Computed values

1. stannite Cu2ZnSiTe4 (I-42m), temperature: 900, bands: hse06, carriers: electrons, doping: 19: AMSET without the carriers' screening of phonons (r²SCAN's bands fitted to HSE06's, with spin-orbit coupling) 1/τ$_{POP}$ (electrons, pure crystal, 900 K) 41.2 per ps, Seebeck coefficient calculated with AMSET at 900 K and an electron concentration of 10¹⁹ cm⁻³ -330 μV/K